With r2SCAN+rVV10, we obtain for the rhombohedral MgCu2Zn4 (10-11) surface (R-3m, no. 166) (10.8 Å film) (remark: doubtful: the cells may differ in a second way, such as a distortion that only some of them made, so their differences needn't come from the stated change) a specific surface energy of 1.23 J/m^2. With PET-OMat-S (machine-learned potential), we obtain for orthorhombic Hf5TiPdSb (Pmm2, no. 25) a cell volume per atom of 20.2 Å³ per atom. Calculations on a substitutional Mg impurity at the La site (Mg(La)) in rhombohedral perovskite LaCuO3 (1 in 8) with DFT-r2SCAN yield a density of states N(E) averaged over approximately EF ± 0.4 eV of 0.239 states/eV per atom. With DFT-PBEsol, we obtain for the hexagonal Y3NiGa3Si2 (10-10) surface (P-62m, no. 189) (17.6 Å film) a density of states N(E) averaged over approximately EF ± 0.2 eV of 0.434 states/eV per atom.